monoclinic Hf0.5Zr0.5O2 of space group P21/c doped with La at a 6.25% cation-site fraction and F at a 3.12% anion-site fraction, relaxed lattice parameters and positions (zero stress), one Hf15Zr15La2O62F2 SQS, no configurational averaging / r²SCAN (remark: not checked against measurements) / mean electronic dielectric constant 4.61
polar orthorhombic ZrO2 (space group Pca2_1) with 3.12% of the cations replaced by Mg and 6.25% by Ta, relaxed lattice parameters and positions (zero stress), one Zr29Ta2MgO64 SQS, no configurational averaging / DFT-LDA (remark: not checked against measurements) / mean electronic dielectric constant 5.50
monoclinic (P21/c) ZrO2 with Se on 6.25% of the anion sites, Zr32O60Se4 supercell, cell shape and volume relaxed to zero stress / HSE (remark: not checked against measurements) / mean electronic dielectric constant 5.16
Ca-substituted m-phase ZrO2 (P21/c) with a Ca cation fraction of 3.12% and a compensating O-vacancy fraction of 1.56%, relaxed lattice parameters and positions (zero stress), one Zr31CaO63 SQS, no configurational averaging / GGA-PBEsol (remark: not checked against measurements) / mean electronic dielectric constant 5.22
polar orthorhombic (Pca21) Hf0.5Zr0.5O2 with Gd on 3.12% of the cation sites, Ga on 3.12% of the cation sites and compensating vacancies on 1.56% of the O sites, stress-free, one quasi-random Hf15Zr15GdGaO63 cell / r²SCAN (remark: not checked against measurements) / mean electronic dielectric constant 4.81
monoclinic ZrO2 of space group P21/c doped with Y (6.25% of cation sites) and Ge (3.12% of cation sites), compensated by vacancies on 1.56% of O sites, relaxed lattice parameters and positions (zero stress), one Zr29Y2GeO63 SQS, no configurational averaging / r2SCAN+rVV10 (remark: not checked against measurements) / mean electronic dielectric constant 4.76
tin-doped ZrO2 in the polar Pca2_1 phase, Sn on 3.12% of cation sites, relaxed lattice parameters and positions (zero stress), one Zr31SnO64 SQS, no configurational averaging / DFT-LDA (remark: not checked against measurements) / mean electronic dielectric constant 5.49
tetragonal (P42/nmc) HfO2 with Mg on 3.12% of the cation sites and compensating vacancies on 1.56% of the O sites, clamped to the polar phase's (111) plane at 0% biaxial strain, in its own lowest orientation, one quasi-random Hf31MgO63 cell / r2SCAN+rVV10 (remark: not checked against measurements; the tetragonal cell is distorted, and is tetragonal only on average) / mean electronic dielectric constant 4.67
monoclinic (P21/c) Hf0.5Zr0.5O2 with Gd on 6.25% of the cation sites, Sc on 6.25% of the cation sites and compensating vacancies on 3.12% of the O sites, stress-free, one quasi-random Hf14Zr14Gd2Sc2O62 cell / HSE (remark: not checked against measurements) / mean electronic dielectric constant 4.27
tetragonal (P42/nmc) ZrO2 with Ti on 6.25% of the cation sites, clamped to the polar phase's (001) plane at +1% biaxial strain, in its own lowest orientation, one quasi-random Zr30Ti2O64 cell / DFT-LDA (remark: not checked against measurements) / mean electronic dielectric constant 5.57
polar orthorhombic (Pca21) HfO2 with La on 12.5% of the cation sites, Ce on 6.25% of the cation sites and compensating vacancies on 3.12% of the O sites, stress-free, one quasi-random Hf26La4Ce2O62 cell / r2SCAN+rVV10 (remark: not checked against measurements; the polar phase is strongly distorted) / mean electronic dielectric constant 4.83
tetragonal (P42/nmc) HfO2 with uncompensated vacancies on 1.56% of the O sites, clamped to the polar phase's (001) plane at 0% biaxial strain, in its own lowest orientation, Hf32O63 cell / DFT-LDA (remark: not checked against measurements) / mean electronic dielectric constant 5.37
ZrO2 in the tetragonal P42/nmc phase, film constrained in plane to the (101) net of the polar phase, biaxially strained by +3%, in its own energetically favored orientation / r2SCAN+rVV10 (remark: not checked against measurements; the tetragonal cell is distorted, and is tetragonal only on average) / mean electronic dielectric constant 5.02
charge-compensated La-doped tetragonal Hf0.5Zr0.5O2 (P42/nmc) with La on 6.25% of cation sites and vacancies on 1.56% of O sites, epitaxially strained to the (111) plane of the polar phase at -1% biaxial strain, in its own lowest-energy orientation, single Hf15Zr15La2O63 SQS / GGA-PBEsol (remark: not checked against measurements; the tetragonal cell is distorted, and is tetragonal only on average) / mean electronic dielectric constant 5.28
tetragonal (P42/nmc) Hf0.5Zr0.5O2 with uncompensated vacancies on 3.12% of the O sites, clamped to the polar phase's (111) plane at 0% biaxial strain, in its own lowest orientation, one quasi-random Hf16Zr16O62 cell / DFT-LDA (remark: not checked against measurements) / mean electronic dielectric constant 5.97
tetragonal (P42/nmc) Hf0.5Zr0.5O2 with Sc on 12.5% of the cation sites and Ta on 12.5% of the cation sites, stress-free, one quasi-random Hf12Zr12Sc4Ta4O64 cell / DFT-LDA (remark: not checked against measurements) / mean electronic dielectric constant 5.45
monoclinic (P21/c) Hf0.5Zr0.5O2 with Gd on 12.5% of the cation sites and compensating vacancies on 3.12% of the O sites, stress-free, one quasi-random Hf14Zr14Gd4O62 cell / GGA-PBEsol (remark: not checked against measurements) / mean electronic dielectric constant 4.99
Sc-doped polar orthorhombic ZrO2 (Pca2₁) with Sc on 12.5% of cation sites and charge-compensating vacancies on 3.12% of O sites, relaxed lattice parameters and positions (zero stress), one Zr28Sc4O62 SQS, no configurational averaging / HSE (remark: not checked against measurements; the polar phase is strongly distorted) / mean electronic dielectric constant 4.57
Mn-substituted m-phase ZrO2 (P21/c) with a Mn cation fraction of 9.38% and a compensating O-vacancy fraction of 4.69%, relaxed lattice parameters and positions (zero stress), one Zr29Mn3O61 SQS, no configurational averaging / r²SCAN (remark: not checked against measurements) / mean electronic dielectric constant 4.78
Gd-substituted m-phase Hf0.5Zr0.5O2 (P21/c) with a Gd cation fraction of 18.8% and a compensating O-vacancy fraction of 4.69%, relaxed lattice parameters and positions (zero stress), one Hf13Zr13Gd6O61 SQS, no configurational averaging / DFT-LDA (remark: not checked against measurements) / mean electronic dielectric constant 4.94
tetragonal (P42/nmc) ZrO2 with Ce on 3.12% of the cation sites, stress-free, one quasi-random Zr31CeO64 cell / HSE (remark: not checked against measurements) / mean electronic dielectric constant 4.77
HfO2 in the tetragonal P42/nmc phase with 6.25% scandium and 6.25% niobium substitution on the cation sublattice, relaxed lattice parameters and positions (zero stress), one Hf28Sc2Nb2O64 SQS, no configurational averaging / GGA-PBEsol (remark: not checked against measurements; the tetragonal cell is distorted, and is tetragonal only on average; the cell is held, and may deform if free) / mean electronic dielectric constant 5.24
HfO2 in the tetragonal P42/nmc phase with 12.5% gallium and 12.5% niobium substitution on the cation sublattice, relaxed lattice parameters and positions (zero stress), one Hf24Ga4Nb4O64 SQS, no configurational averaging / GGA-PBEsol (remark: not checked against measurements; the tetragonal cell is distorted, and is tetragonal only on average; the cell is held, and may deform if free) / mean electronic dielectric constant 5.27
charge-compensated La/Ti co-doped polar orthorhombic ZrO2 (Pca2_1) with La on 12.5% and Ti on 6.25% of cation sites and vacancies on 3.12% of O sites, relaxed lattice parameters and positions (zero stress), one Zr26La4Ti2O62 SQS, no configurational averaging / r2SCAN+rVV10 (remark: not checked against measurements; the polar phase is strongly distorted) / mean electronic dielectric constant 5.03